Computed values

Compound; Symmetry; Case; Method; Result
Al₂As₅Ga₄P; #146; -; HSE; "lattice constant a 6.889 Å; lattice constant c 19.65 Å; density 4.556 g/cm³; mean distance to the nearest neighbour 2.420 Å; mean distance from As to its 4 nearest neighbours 2.454 Å"
In₄SSe₃; -; chlorine substituting for sulfur (Cl_S) (site 2 of 2) in a sheet, substituted fraction x = 1/4; r²SCAN; "lattice constant a 4.029 Å; lattice constant b 13.90 Å; height between the outermost atoms 5.484 Å; mean distance from the doped site to its 3 nearest neighbours 2.739 Å; change in area per atom 1.232 %"
O₆ThTiZr; #8; -; HSE; "lattice constant a 10.26 Å; lattice constant b 3.889 Å; lattice constant c 7.132 Å"
AuCu₄Sn; #216; -; r²SCAN; lattice constant a 6.973 Å